Computed values

Compound & Space group & Case & Method & Magnetic-ion share of the DMFT DOS at the gap edge where that share is smaller (0 if gapless or if a wide band sets the gap) [%] \\
\hline
Fe-Ir compound FeIr$_5$ & P4/mmm & double counting: fixed, kelvin: 600 & PBEsol+DMFT at 600 K with a fixed double counting & 0.0 \\
ScFe2 & Fd-3m & double counting: fixed, kelvin: 600 & PBEsol+DMFT at 600 K with a fixed double counting & 0.0 \\
NiO (nickel oxide) & Fm-3m & double counting: following, kelvin: 600 & PBEsol+DMFT at 600 K & 0.0 \\
Fe4ZnB4 & Immm & double counting: fixed, kelvin: 600 & PBEsol+DMFT at 600 K with a fixed double counting & 0.0 \\